Simulation summary

Calculations on Al7Ni6Ru (P4/mmm, No. 123) with MACE-MPA-0 (machine-learned potential) yield a G_H of 78.41 GPa, a Hill-averaged Young's modulus of 204.2 GPa, an elastic stiffness c11 of 231.0 GPa, an elastic stiffness c12 of 144.9 GPa, an elastic stiffness c13 of 138.3 GPa and an elastic stiffness c33 of 242.2 GPa.
Calculations on substitutional Sb on the W site (Sb_W) in ordered W0.5Mo0.5S2 (P-6m2, No. 187) (substitution level 1/4) with r2SCAN+D3(BJ) yield an a-axis length of 3.252 angstrom, a length of lattice vector c of 12.21 angstrom, an average nearest-neighbor distance at the 6-coordinate dopant site of 2.523 angstrom and a volumetric strain based on volume per atom of 4.032 %.
With GGA-PBEsol, we obtain for Al3CuLa (100) (I4mm, No. 107) (4.3 Å thick layer) a surface energy of 1.43 J/m^2.
Calculations on La2Pd5Au5 (P-3m1) with GGA-PBE yield an a-axis length of 5.511 angstrom and a length of lattice vector c of 9.216 angstrom.
With optB86b-vdW, we obtain for chalcopyrite zinc tin phosphide (I-42d, No. 122) (remark: doubtful: it includes the strain energy of another functional's geometry) a ΔH_f of -0.19 eV per atom. Measurements on ZnSnP2 (I-42d) find a formation enthalpy of -86.6 kJ/mol.
With GGA-PBEsol, we obtain for Si5C3Ge2 (C2, No. 5) a ΔH_f of 0.13 eV per atom.
With GGA-PBE, we obtain for orthorhombic nickel germanide (100) (Pnma, No. 62) (8.1 Å thick layer) a mean nearest-neighbor separation of 2.376 angstrom, a vertical distance between the film's topmost and bottommost nuclei of 7.320 angstrom and a shortest interatomic distance of 2.336 angstrom.
Calculations on Sn4SiGeN8 (Pm, No. 6) with GGA-PBEsol (remark: doubtful: it includes the strain energy of another functional's geometry) yield a ΔH_f of 0.07 eV per atom.
Calculations on a neutral S vacancy (V_S) in ordered PtS0.5Se1.5 (Cm, No. 8) (supercell of 36 atoms) with GGA-PBEsol yield a DOS within ~0.4 eV of E_F of 0.283 states/eV per atom.
Calculations on an ultrathin sheet of RhAsI (P3m1, No. 156) (number of layers: 2) with PBE+D3(BJ) yield a DOS within ~0.2 eV of E_F of 0.585 states/eV per atom.
Calculations on the (11-20) face of Mg3P2 (magnesium phosphide) (P-3m1, No. 164) (8.3 Å thick layer) with PBEsol+D3 yield an electron affinity (EA) of 3.26 eV.
With LDA, we obtain for substitutional P on the Si site (P_Si) (site 1 of 5) in ordered Ge0.1Si0.9 (Cm, No. 8) (substitution level 1/27) (remark: doubtful: it includes the strain energy of another functional's geometry) a substitutional energy of 0.20 eV.
Calculations on neutral antisite N on the Ga sublattice (N_Ga) in ordered In0.5Ga0.5N (P3m1, No. 156) (36-atom supercell, referenced to the pure elements) with GGA-PBE (remark: doubtful: it includes the strain energy of another functional's geometry) yield a ΔE_f of 6.07 eV.
With HSE06@PBE, we obtain for NbTaO5 (010) (P2_1/m, No. 11) (9.6 Å thick layer) an electron affinity (EA) of 3.26 eV.
With GGA-PBE, we obtain for AuRbO2 (100) (Cmcm, No. 63) (9.4 Å thick layer) an electron affinity (EA) of 2.40 eV.
Calculations on the (001) face of molybdomenite (lead selenite) (19.2 Å thick layer) with HSE06@PBE yield an ionization potential (IP) of 6.60 eV.